DFT results

compound; symmetry; case; method; remark; result
orthorhombic Hf3Ni4Ge2Si2; Immm; -; GAM; -; electronic density of states near the Fermi level (within about 0.4 eV) 0.410 states/eV per atom
tetragonal ScMnRuSi2; I-4m2; -; r²SCAN; -; net magnetic moment μ 0.57 μ_B/atom
monoclinic LaSc2Rh9; C2/m; point defect Co_Rh (12-fold site), 1 of 27 replaced; SevenNet-l3i5 (machine-learned potential); -; substitution energy E_sub 0.34 eV
ordered Ge0.4Si0.6C; -; nanosheet; r2SCAN+SOC; -; electronic density of states near the Fermi level (within about 0.4 eV) 0.106 states/eV per atom
B3NPAs; Cm; (010) surface, 5.9 Å film; HSE06; -; electron affinity 3.92 eV
cubic ordered FeGa0.5Al0.5; Pm-3m; neutral point defect V_Al (site 2 of 2), supercell of 32 atoms; r²SCAN; doubtful; total magnetic moment per cell 35.27 Bohr magnetons
palmierite-type strontium orthovanadate; -; point defect Nb_Sr (10-fold site), 1 of 6 replaced; r²SCAN; -; "total magnetic moment per cell 3 Bohr magnetons; maximum atom-resolved spin moment 1.290 Bohr magnetons"
monoclinic Pb3SnS4; C2/m; -; r²SCAN; -; volume 26.1 Å3/atom
Sc5Rh6Ga; Immm; (001) surface, 6.7 Å film; HSE06; -; electronic density of states near the Fermi level (within about 0.2 eV) 0.450 states/eV per atom
trigonal ordered Sn0.25Si0.75; P3m1; point defect Ge_Si (site 3 of 9), 1 of 27 replaced; PET-MAD-S 1.6 (machine-learned potential); -; substitution energy E_sub -0.12 eV
cubic RhZnSn; F-43m; point defect Ni_Zn, 1 of 8 replaced; r2SCAN+rVV10; -; substitution energy E_sub 0.85 eV
A15 V₃Al; -; Bi substituting for Al, 1-in-8 replacement; MS0; doubtful: it includes the strain energy of another functional's geometry; substitution energy E_sub 0.75 eV
tetragonal Th2Pd2In; P4/mbm; (100)-oriented surface, 3.9 Å slab; HSE03; -; calculated VBM–CBM gap 0.00 eV
rhombohedral ScIn3GaN5; R3m; -; PET-OMat-S (machine-learned potential); -; volume 14.9 Å3/atom
tetragonal Zr8Cu; I4/mmm; (001)-oriented surface, 6.3 Å slab; r²SCAN; -; E_surf 1.52 J/m2
TiNbC2; P4/mmm; (110) surface, 6.6 Å film; r²SCAN; -; electronic density of states near the Fermi level (within about 0.2 eV) 0.261 states/eV per atom